| Formula | Case | Method | Remark | Energetically favored charge state [e] |
|---|---|---|---|---|
| interstitial Li atom in fluorinated silicate glass (SiOF) containing 7% F | midgap Fermi level | DD-PBE0 on r2SCAN geometries | not checked against measurements; the glass is a bond-switching model | 1 |
| borosilicate glass (4 B : 15 Si) with a single Cu interstitial | midgap Fermi level | DD-PBE0 on r2SCAN geometries | not checked against measurements; the glass is a bond-switching model | 1 |
| amorphous SiO2 with one added Rb atom | midgap Fermi level | DD-PBE0 on r2SCAN geometries | not checked against measurements; a learned potential made the glass | 1 |
| amorphous ZrO2 with one added Zn atom | midgap Fermi level | DFT (r2SCAN) | not checked against measurements; a learned potential made the glass | 2 |